DFT results

- Ca4IrSn [C2/c]: r2SCAN meta-GGA Vzz(Ir) -37.4 ×10²¹ V/m², iridium electric field gradient (EFG) asymmetry parameter 0.36, magnitude of the Ir quadrupole coupling constant 737 MHz, Ir NQR frequency ν_NQR (highest line) 376 MHz
- Zr2PdPtAl2 [P-6m2]: r2SCAN meta-GGA Vzz(Pt) 22.7 ×10²¹ V/m², platinum electric field gradient (EFG) asymmetry parameter 0.00
- Cs2OsCl2F4 [Fmmm]: r2SCAN+rVV10 Vzz(Os) 32.5 ×10²¹ V/m², osmium electric field gradient (EFG) asymmetry parameter 0.00
- La2IrAgIn [P21/m]: r2SCAN meta-GGA Vzz(Ir) -39.5 ×10²¹ V/m², iridium electric field gradient (EFG) asymmetry parameter 0.75, magnitude of the Ir quadrupole coupling constant 780 MHz, Ir NQR frequency ν_NQR (highest line) 425 MHz
- La2Mg4IrCu [Amm2]: r2SCAN meta-GGA Vzz(Ir) 31.5 ×10²¹ V/m², iridium electric field gradient (EFG) asymmetry parameter 0.80, magnitude of the Ir quadrupole coupling constant 622 MHz, Ir NQR frequency ν_NQR (highest line) 343 MHz
- Sr2PtZn7 [P-4m2]: r2SCAN meta-GGA Vzz(Pt) 3.48 ×10²¹ V/m², platinum electric field gradient (EFG) asymmetry parameter 0.00
- Y2Rh3Ir [R-3m]: r2SCAN meta-GGA Vzz(Ir) -16.9 ×10²¹ V/m², iridium electric field gradient (EFG) asymmetry parameter 0.00
- Ba3RhPt6B2 [R-3m]: r2SCAN meta-GGA Vzz(Pt) 19.8 ×10²¹ V/m², platinum electric field gradient (EFG) asymmetry parameter 0.86, Vzz(B) -0.13 ×10²¹ V/m²
- LaY2Ir [Pnma]: r2SCAN meta-GGA Vzz(La) -8.43 ×10²¹ V/m², lanthanum electric field gradient (EFG) asymmetry parameter 0.01, magnitude of the La quadrupole coupling constant 42.0 MHz, La NQR frequency ν_NQR (highest line) 9.00 MHz, Vzz(Y) -6.00 ×10²¹ V/m², yttrium electric field gradient (EFG) asymmetry parameter 0.99
- V3Rh3Ir2 [Immm]: r2SCAN meta-GGA Vzz(Ir) -4.67 ×10²¹ V/m², iridium electric field gradient (EFG) asymmetry parameter 0.54, magnitude of the Ir quadrupole coupling constant 92.1 MHz, Ir NQR frequency ν_NQR (highest line) 48.2 MHz
- BaPtAuIn [R3m]: r2SCAN meta-GGA Vzz(Au) 26.5 ×10²¹ V/m², gold electric field gradient (EFG) asymmetry parameter 0.00, magnitude of the Au quadrupole coupling constant 351 MHz, Au NQR frequency ν_NQR (highest line) 176 MHz
- AuTeCl7 [P-1]: r2SCAN+rVV10 Vzz(Au) -5.24 ×10²¹ V/m², gold electric field gradient (EFG) asymmetry parameter 0.67, magnitude of the Au quadrupole coupling constant 69.3 MHz, Au NQR frequency ν_NQR (highest line) 37.1 MHz
- LaScPt2Zn [I-4m2]: r2SCAN meta-GGA Vzz(Pt) -31.4 ×10²¹ V/m², platinum electric field gradient (EFG) asymmetry parameter 0.99
- Au(AsF6)F [P21/c]: r2SCAN+rVV10 Vzz(Au) -20.9 ×10²¹ V/m², gold electric field gradient (EFG) asymmetry parameter 0.47, magnitude of the Au quadrupole coupling constant 276 MHz, Au NQR frequency ν_NQR (highest line) 143 MHz
- TiPtAu [P4/nmm]: r2SCAN meta-GGA Vzz(Pt) -17.2 ×10²¹ V/m², platinum electric field gradient (EFG) asymmetry parameter 0.00
- CaPtGaSn [Cmc21]: r2SCAN meta-GGA Vzz(Pt) -9.39 ×10²¹ V/m², platinum electric field gradient (EFG) asymmetry parameter 0.62
- IrCuZn [C2/m]: r2SCAN meta-GGA Vzz(Ir) -9.38 ×10²¹ V/m², iridium electric field gradient (EFG) asymmetry parameter 0.74, magnitude of the Ir quadrupole coupling constant 185 MHz, Ir NQR frequency ν_NQR (highest line) 101 MHz
- PrPt4In [F-43m]: r2SCAN meta-GGA Vzz(Pt) -30.0 ×10²¹ V/m², platinum electric field gradient (EFG) asymmetry parameter 0.00
- Zr2IrZn6 [P-3m1]: r2SCAN meta-GGA Vzz(Ir) 3.31 ×10²¹ V/m², iridium electric field gradient (EFG) asymmetry parameter 0.00
- HgIr2S4 [Fd-3m]: r2SCAN meta-GGA Vzz(Hg) 0.00 ×10²¹ V/m², Vzz(Ir) -12.9 ×10²¹ V/m², iridium electric field gradient (EFG) asymmetry parameter 0.00, magnitude of the Ir quadrupole coupling constant 254 MHz, Ir NQR frequency ν_NQR (highest line) 127 MHz
- Rb3Pa2S5Cl2 [I4/mmm]: r2SCAN+rVV10 Vzz(Cl) 3.12 ×10²¹ V/m², chlorine electric field gradient (EFG) asymmetry parameter 0.00, magnitude of the Cl quadrupole coupling constant 6.16 MHz, Cl NQR frequency ν_NQR (highest line) 3.08 MHz
- Pd5Pt4In4 [I4/m]: r2SCAN meta-GGA Vzz(Pt) 6.94 ×10²¹ V/m², platinum electric field gradient (EFG) asymmetry parameter 0.37
- SrRhPtGe2 [P4/nmm]: r2SCAN meta-GGA Vzz(Pt) -6.10 ×10²¹ V/m², platinum electric field gradient (EFG) asymmetry parameter 0.00
- AuGeSb2 [I-42d]: r2SCAN+rVV10 Vzz(Au) 8.22 ×10²¹ V/m², gold electric field gradient (EFG) asymmetry parameter 0.00, magnitude of the Au quadrupole coupling constant 109 MHz, Au NQR frequency ν_NQR (highest line) 54.4 MHz